Computed values

the reaction Mo(EtCp)* → Mo* + (EtCp)* on Mo(110) | rev-vdW-DF2 | Mo–C distance in the transition state, breaking bond 3.28 Å | magnitude of the TS imaginary frequency with the slab atoms held fixed 71 cm^-1 | net atomic Bader charges summed over the adsorbate in the transition state -1.12 e | zero-point energy correction to the forward activation energy 0.04 eV
the reaction MoCp2* → Mo(Cp)* + (Cp)* on Si-terminated tetragonal MoSi2(112) | rev-vdW-DF2 (remark: the saddle is mainly another motion than the bond's breaking) | Mo–C distance in the transition state, breaking bond 2.69 Å | magnitude of the TS imaginary frequency with the slab atoms held fixed 149 cm^-1 | net atomic Bader charges summed over the adsorbate in the transition state -0.55 e | zero-point energy correction to the forward activation energy -0.04 eV